Calculations on the band of the antisymmetric Ru-C stretch of CH bonded to two C and Ru (mixed with the skeletal bend at CH bonded to two C and Ru; one mode per cell) at the reacting site after the step O-H* + Ru(EtCp)(dmpd) → O-Ru(EtCp)* + Hdmpd (dmpd = 2,4-dimethylpentadienyl) on α-cristobalite SiO2(101) with 4.9 single silanols per nm² (1.6 nm² cell) with PBEsol (remark: such values missed their lab check in r2SCAN+rVV10; the product may have lower forms) yield a harmonic vibrational wavenumber ν̃ of 491 1/cm.

With r2SCAN+rVV10, we obtain for a Pca2_1 Hf0.5Zr0.5O2 (011) slab in vacuum (8 cation layers) (polar axis c, Hf and Zr in alternate planes, with 4 H2O taken up on each face per 37 Å² cell) (remark: not checked against measurements) an ECoN in cation layer 7 (numbered from the positive face of the polarization) of 6.6 and an ECoN in cation layer 8 (numbered from the positive face of the polarization) of 6.5.

Calculations on an O atom (bonded to 1 In and 2 Ga; 2.97 Å from the defect) (the higher in coupling of 2 such) at an O vacancy holding one H (charge +1; as H on metal; the missing O was bonded to 2 In and 1 Ga; nearest metals Ga at 1.8 Å, In at 2.2 Å, In at 3.0 Å, Ga at 3.7 Å and Ga at 3.7 Å) in amorphous InGaZnO4 with r2SCAN (remark: such values missed their lab check; a learned potential made the glass) yield a ¹⁷O C_Q of 6.11 MHz and an EFG asymmetry parameter η of 0.15.

Calculations on Ru(CO)3 adsorbed on Ru(10-15) with r2SCAN+rVV10//rev-vdW-DF2 (remark: the same calculation in rev-vdW-DF2 missed its lab check) yield a ΔEf [Ru(s), CH4(g), H2O(g), H2(g) reference] of 3.14 eV.

With HSE06 on r2SCAN+rVV10 geometries, we obtain for an unsupported (001) nanosheet comprising 8 cationic layers of t-HfO2 (P42/nmc) (indexed on a 3.6 × 3.6 × 5.2 Å cell, bare) (remark: not checked against measurements; the k-mesh can miss a band edge) an electron affinity E_vac − EC (bulk EC, avg. of both faces) of 2.84 eV.

Calculations on CH3CH(CH3)NCH* dissociation into CH3CH(CH3)N* and CH* on the Al/Ni-terminated NiAl(110) surface with RPBE//rev-vdW-DF2 (remark: not checked against measurements) yield a surface reaction energy ΔE, each adsorbate in its own cell of -0.16 eV.

With r2SCAN, we obtain for an O atom (bonded to 3 Ga at 1.82 to 2.04 Å) in Ga-Zn-O in the amorphous phase (Ga:Zn at. ratio 5:1) (defect-free, quenched sample 2) (remark: such values missed their lab check; a learned potential made the glass) a ¹⁷O C_Q of 3.65 MHz and an EFG asymmetry parameter η of 0.64.

Calculations on the breaking of the Ga-O bond in a cluster model of Ga2O3, Ga(OH)2(H2O)-OGa(OH)2(H2O), by aqueous H2O2 along a pathway that preserves the latter's O-O bond (3 further explicit waters, etchant at 1 mol/L, a path on which the metal first binds the new group) with ωB97M-V/SMD//B3LYP-D4 (remark: this method missed its lab check; includes the metal's uptake of water; the metal may hold too few waters; forms with a further bridge, which can be much lower, were left out) yield an electronic energy of the reactant complex relative to the isolated reactants of -76.0 kJ/mol, an electronic energy of the Ga–O bond-forming first transition state with respect to the separated reactants of -58.3 kJ/mol, an electronic energy of the 1st intermediate (target bond intact, non-water ligand added to the metal) minus the sum of the electronic energies of the isolated reactants of -59.0 kJ/mol, a ΔE(TS2, 2 H transfers) relative to separated reactants of -56.4 kJ/mol, an electronic energy ΔE of intermediate 2 measured from the isolated reactants, with the bond retained and a new non-aqua ligand on the metal of -78.8 kJ/mol and an electronic energy of the third transition state (Ga–O bond breaking) with respect to the separated reactants of -44.0 kJ/mol.

Calculations on aqueous-phase silicon–nitrogen bond hydrolysis assisted by H3PO4 in silicon nitride modeled as the Si(NH2)F2-NH2 cluster (3 further explicit waters, etchant at 1 mol/L, associative path) with ωB97M-V/C-PCM//B3LYP-D4 (remark: this method missed its lab check) yield a Gibbs energy of the seventh transition state relative to the separated reactants (Si-N breaks, 25 °C) of -24.7 kJ/mol and a ΔG(separated reactants → product complex) at 25 °C of -84.4 kJ/mol.

With B2GP-PLYP-D3(BJ)//ωB97X-D3(BJ), we obtain for the gas-phase ion-pair formation e⁻ + Rh(MeCp)2 → Rh(MeCp)⁺ + MeCp⁻ + e⁻ (remark: not checked against measurements) a thermodynamic threshold energy at 0 K of 8.72 eV.

Calculations on an isolated system of one neutral yttrium atom and one neutral bismuth atom (lowest electronic state found) with scalar-relativistic r2SCAN yield an energy gap between the two lowest electronic configurations found at 1.4 Å of 0.52 eV, an energy gap between the two lowest electronic configurations found at 1.5 Å of 0.57 eV, an energy gap between the two lowest electronic configurations found at 1.6 Å of 0.45 eV, an energy gap between the two lowest electronic configurations found at 1.8 Å of 0.15 eV, an energy gap between the two lowest electronic configurations found at 2 Å of 0.18 eV and an energy gap between the two lowest electronic configurations found at 2.2 Å of 0.42 eV.

Calculations on oxygen interstitial in an molybdenum(110)/amorphous Al2O3/molybdenum(110) stack (1.3 Å from the electrode's outer plane at interface 2, 8.9×10¹³ per cm²) with PBEsol (remark: one site in one model) yield a defect-to-electrode electron transfer (Bader charge analysis) of -0.93 and a Q_Bader(O) of -1.23 e.

With HSE06, we obtain for In on Si's site next to interstitial Fe in diamond cubic Si (Fd-3m) (charge 0, spin 3/2, about C2v symmetry, nucleus: Si with 4 Si at 2.35 to 2.39 Å and 1 Fe at 2.81 Å, 2.81 Å from the atom with the most spin) (remark: the isotropic part lacks core polarization) an isotropic part of the ²⁹Si hyperfine tensor of -4.17 MHz and a ²⁹Si anisotropic HFCC A_aniso (A∥ = A_iso + 2A_aniso) of 0.81 MHz.

With transition-state theory on optB88-vdW//r2SCAN+rVV10, we obtain for bis(ethylcyclopentadienyl)ruthenium adsorbed on 4H-SiC(0001) with each outermost Si atom capped by a single OH (0.98 nm² cell) (remark: not checked against measurements; on the hexagonally stacked one of this polytype's two terraces) an activation energy of non-dissociative desorption at 250 °C (Arrhenius) of 0.92 eV, a log10(k_des/s⁻¹) for molecular desorption at 150 °C of 6.6, a log10(k_des/s⁻¹) for molecular desorption at 250 °C of 8.7, a log10(k_des/s⁻¹) for molecular desorption at 350 °C of 10.1 and a log10(k_des/s⁻¹) for molecular desorption at 450 °C of 11.1.

Calculations on the C–C complex (CSi–CSi) in beta-Si3N4 (charge +1, spin 1/2, about Cs symmetry, nucleus: N with 3 Si at 1.73 to 1.74 Å, 2.79 Å from the atom with the most spin, mean of 2 alike) with r2SCAN on HSE06 geometries (remark: in a test radical the isotropic part was over 25% off the all-electron value) yield an isotropic ¹⁴N hfcc of 5.56 MHz and an axial part b of the ¹⁴N hyperfine interaction (A∥ = a_iso + 2b) of 3.09 MHz.

Calculations on tetragonal-phase ZrO2 with space group P42/nmc (clamped to the polar phase's (101) plane at +3% biaxial strain, in its own lowest orientation) with LDA (remark: not checked against measurements; the tetragonal cell is distorted, and is tetragonal only on average) yield a shortest lattice parameter of the pseudocubic cell of 5.034 Å, an intermediate pseudo-cubic cell parameter of 5.147 Å and a longest edge of the pseudocubic cell of 5.167 Å.